Computed values

When a bilayer of ZrSSe (Se-Zr-S from the bottom) on ZrSe2 in AbC CbA stacking (sites lettered from the bottom, anions in capitals, strained to a common lattice) is calculated with optB86b-vdW (remark: not checked against measurements; sensitive to the choice of valence shells), the energy relative to AbC AcB stacking is 71.89 meV per unit cell and the interlayer spacing between the facing atomic planes is 3.586 Å.
We ran r²SCAN+rVV10 on a SnSSe monolayer (Se-Sn-S from the bottom) on ZrS₂, the upper layer displaced by 5/12 of the long diagonal of the cell relative to AbC CbA stacking (commensurate cell strained to a common lattice, A/B/C lettering from the lowest plane up, upper case for anions, AbC AcB at a shift of 1/3) (remark: not checked against measurements) and found that its energy relative to AbC AcB stacking is 9.58 meV per unit cell, its interlayer spacing between the facing atomic planes is 3.157 Å and its electrostatic potential step (vacuum above minus below) is -233.0 mV.